compound; symmetry; system; functional; remark; result
Cl-loss channel forming LaCl2(CO)⁻ in DEA to gaseous LaCl3(CO); -; -; ωB97M-V//ωB97X-D3(BJ); not checked against measurements; thermochemical reaction threshold ΔE(0 K) 3.86 eV
Y-substituted wurtzite AlN (16.7% of all cation sites) with substitution limited to every second c-plane cation layer; -; stress-free, Al40Y8N48 cell, uniform polarization reversal through the layered hexagonal structure; r2SCAN meta-GGA; "the same calculation in r2SCAN+rVV10 missed its lab check; real films switch at far lower fields"; "forward intrinsic coercive field (maximum-slope estimate from the switching path) 31.8 MV/cm; intrinsic coercive field from max. dE/dP along the path, backward switching 31.8 MV/cm"
a Si dangling bond (backed by three Si) near the interface of Al2O3 on Si(001); -; 0.5 Å into the Si from interface 2, the lower (001) face of Si against Al2O3, total charge +1, reaction: Si-H → bare Si + H in a nearby bond; HSE06 hybrid DFT; "one path at one site in one model; this method missed its lab check"; "E_TS (ref. neutral passivated site + h⁺ at the Si VBM) 2.29 eV; E_fin relative to the neutral passivated site and a separate hole at the Si VBM 1.59 eV"
α-cristobalite SiO2(101) surface with 4.9 single silanols/nm²; -; "etch step (*NH)2(*O)SiF + HF(g) + HF(g) → (*NH)2SiF2 + *OH + HF(g) (HF breaking the Si-O back bond, with a second HF as the proton's relay; NH in place of two of the site's O neighbours), 1.63 nm² cell"; HSE06-D3(BJ)//r2SCAN+rVV10; not checked against measurements; "simultaneous adsorption energy of both reactant molecules (below zero when bound) -1.31 eV; E(separated products) − E(separated reactants) 0.02 eV; ΔE_rxn (separated reactants → separated products, best site found) -0.10 eV; adsorbed product complex energy with respect to the isolated reactants -0.47 eV"
P incorporated in place of trivalent Ge (bonded to three Ge) near the interface of the GeO2/Ge(001) stack; -; 0.8 Å into the Ge from interface 1; HISS; "one site in one model; shallow levels aren't counted"; defect charge stable across the Ge bandgap 0.00 e
magnesium aluminum oxide spinel; -; Se_O, with the pure elements as reservoirs; rev-vdW-DF2 with HSE06 band edges; not checked against measurements; "formation energy with the Fermi level at midgap 7.04 eV; ground-state defect charge for E_F − E_V = E_g/2 0.00 e"
nickel monosilicide; Pnma, No. 62; random substitution of silicon by fluorine, 3.1 per 100 lattice sites, or 6% of the Si sites; DFT (PBEsol); a cell changed shape, which a film might not allow; "typical F–F NN distance 4.54 Å; typical shortest F–Si distance for each F atom 2.83 Å; typical shortest F–Ni distance for each F atom 2.04 Å; typical Si–Si NN distance 2.62 Å; typical shortest Si–Ni distance for each Si atom 2.27 Å; typical Ni–Ni NN distance 2.65 Å"
AlN(0001), with three F for every four top Al atoms; -; "N atom (bonded to 3 H, and to Al of the surface; donating 3 H bonds to F) of intact adsorbed NH3, coverage 1.00 per nm²"; r2SCAN ΔSCF on r2SCAN+rVV10 geometries; "its lab check passed, but had no case like this; the slab has an unscreened polarization field; a bond of the surface opens"; final-state component of the N 1s CLS (referenced to the substrate line) 1.76 eV